Computed values

## pristine TiN(100), inhibitor layer of octylphosphonic acid (bound by OctPO3H2 → PC8H18O3* + ½ H2), 1.78 nm² of surface per supercell
RPBE//r2SCAN+rVV10 results
remark: r2SCAN+rVV10 missed its lab check on layers' densities and losses; its electronic state is in doubt; the layer may not be full
coverage at saturation, defined by site exhaustion or by further molecules gaining over 2.0 eV less than the first: 5.0 molecules per nm²

## clean Mo(110) surface, inhibitor layer of benzenethiol (bound by PhSH → C6H5S* + ½ H2), 1.54 nm² of surface per supercell
rev-vdW-DF2//r2SCAN+rVV10 results
remark: r2SCAN+rVV10 missed its lab check on layers' densities and losses
coverage at saturation, defined by site exhaustion or by further molecules gaining over 2.0 eV less than the first: 2.0 molecules per nm²

## clean Ru(0001) surface, inhibitor layer of octylphosphonic acid (bound by OctPO3H2 → PC8H18O3* + ½ H2), 1.57 nm² of surface per supercell
rev-vdW-DF2//r2SCAN+rVV10 results
remark: r2SCAN+rVV10 missed its lab check on layers' densities and losses
coverage at saturation, defined by site exhaustion or by further molecules gaining over 2.0 eV less than the first: 5.7 molecules per nm²

## hydroxylated (-111) surface of monoclinic HfO2 with terminal and bridging OH coverages of 2.3 and 2.3 nm⁻², respectively, inhibitor layer of butanethiol (bound by BuSH + OH* → C4H9S* + H2O), 1.31 nm² of surface per supercell
rev-vdW-DF2//r2SCAN+rVV10 results
remark: r2SCAN+rVV10 missed its lab check on layers' densities and losses; the full layer is unfavourable at 200 °C and 100 Pa
coverage at saturation, defined by site exhaustion or by further molecules gaining over 0.7 eV less than the first: 3.8 molecules per nm²

## clean c-TaN(100), distorted, inhibitor layer of pyridine (bound by pyridine → C5H4N* + ½ H2), 1.54 nm² of surface per supercell
rev-vdW-DF2//r2SCAN+rVV10 results
remark: r2SCAN+rVV10 missed its lab check on layers' densities and losses; its electronic state is in doubt; r2SCAN+rVV10's magnetism here may be an artefact
coverage at saturation, defined by site exhaustion or by further molecules gaining over 1.5 eV less than the first: 5.2 molecules per nm²

## pristine tetragonal W2N(001) adopting the β-Mo2N structure, inhibitor layer of (dimethylamino)trimethylsilane (bound by SiMe3(NMe2) → SiC5H14N* + ½ H2), 1.46 nm² of surface per supercell
r2SCAN+rVV10 results
remark: this method missed its lab check on layers' densities and losses; the slab has a lower form
coverage at saturation, defined by site exhaustion or by further molecules gaining over 1.3 eV less than the first: 2.0 molecules per nm²

## OH/H-terminated Si0.5Ge0.5(100) (Si-OH and Ge-H on every dimer, alternating from side to side along the row), inhibitor layer of aniline (bound by aniline → C6H6N* + H*, opening a bond of the surface), 1.22 nm² of surface per supercell
HSE06-D3(BJ)//r2SCAN+rVV10 results
remark: r2SCAN+rVV10 missed its lab check on layers' densities and losses; this layer may not form
coverage at saturation, defined by site exhaustion or by further molecules gaining over 0.6 eV less than the first: 3.3 molecules per nm²